Calculated properties

Q: What does DFT (r2SCAN) give for F interstitial at the asymmetric Σ75 (3 -4 0)/(2 -11 10) grain boundary in fcc Cu (misorientation 52.2°) (site ranked 33 of 62 by stability with a machine-learned interatomic potential (1 = most stable), 1.04 solute atoms/nm²) (remark: the solute changed the boundary's structure)?
A: The shortest F-Cu distance is 2.00 Å, the Bader charge of the F solute is -0.76 e and the Voronoi volume of the F solute is 11.6 Å³.